Simulation summary

When antiperovskite Sr$_{3}$BiN (temperature: 900, bands: hse06, doping: 20) is calculated with r2SCAN's bands fitted to HSE06's (with spin-orbit coupling), the band gap (+) or band overlap (−) of the band structure used, in HSE06 with SOC is 0.60 eV.